{"formula": "HfSiO4", "sg": "I41/amd", "case": "Ni on Hf's site", "xc": "DD-RSH-CAM", "remark": "this method missed its lab check", "maximum stable charge state [e]": 2}
{"formula": "cubic ordered In0.25Al0.75As", "sg": "P-43m, no. 215", "case": "Sr at the In position, alloy with ordered site occupancies", "xc": "HSE", "remark": "not checked against measurements", "maximum stable charge state [e]": 1, "lowest stable charge state [e]": -1}